DFT results

r2SCAN run on tetragonal V₂MoMn₃ (No. 123) finished: density of states at the Fermi energy = 0.81 per eV per atom